Calculated properties

| Formula | Symmetry | Method | Remark | Result |
|---|---|---|---|---|
| ordered Cd₀.₅Zn₀.₅Se₀.₂₅Te₀.₇₅ | #156 | DFT (PBEsol) | - | elastic stiffness constant C44 13.96 GPa; ν (Hill average) 0.338; polycrystalline P-wave velocity 3.446 km/s; speed of sound (shear waves, polycrystal) 1.705 km/s; elastic-constant Debye temperature TD 184.3 K |
| Hg4ZnS5 | I-4m2 | Stillinger-Weber (force field) | - | elastic stiffness constant C44 21.58 GPa; ν (Hill average) 0.363; polycrystalline P-wave velocity 3.766 km/s; speed of sound (shear waves, polycrystal) 1.749 km/s; elastic-constant Debye temperature TD 203.4 K |
| TaWPd₂ | #99 | PET-MAD-S 1.6 (machine-learned potential) | doubtful: the cell is unstable against strain in DFT | elastic stiffness constant C44 90.00 GPa; ν (Hill average) 0.385 |
| CaRh2O6 | P-31m | r2SCAN meta-GGA | doubtful | elastic stiffness constant C44 38.22 GPa; ν (Hill average) 0.376; polycrystalline P-wave velocity 5.477 km/s; speed of sound (shear waves, polycrystal) 2.445 km/s; elastic-constant Debye temperature TD 352.7 K |
| BaSc₂HfO₆ | #146 | DFT (PBEsol) | - | elastic stiffness constant C44 57.27 GPa; largest normal-mode wavenumber at the simulation cell's Brillouin-zone center 676.2 1/cm; ν (Hill average) 0.299; polycrystalline P-wave velocity 6.120 km/s; speed of sound (shear waves, polycrystal) 3.274 km/s; elastic-constant Debye temperature TD 461.6 K |
| Lu₂ScBiO₆ | #146 | MACE-MPA-0+D3(BJ) (machine-learned potential) | - | elastic stiffness constant C44 64.76 GPa; ν (Hill average) 0.319; polycrystalline P-wave velocity 5.247 km/s; speed of sound (shear waves, polycrystal) 2.704 km/s; elastic-constant Debye temperature TD 376.2 K |
| ordered InP₀.₁₂₅As₀.₈₇₅ | #160 | PET-OMat-S (machine-learned potential) | - | elastic stiffness constant C44 23.30 GPa; ν (Hill average) 0.273; empirically predicted hardness HV 3.992 GPa; polycrystalline P-wave velocity 4.022 km/s; speed of sound (shear waves, polycrystal) 2.249 km/s; elastic-constant Debye temperature TD 241.9 K |
| Hf₂TaInC | #123 | DFT (PBEsol) | - | elastic stiffness constant C44 57.41 GPa; ν (Hill average) 0.318; polycrystalline P-wave velocity 4.529 km/s; speed of sound (shear waves, polycrystal) 2.338 km/s; elastic-constant Debye temperature TD 301.7 K |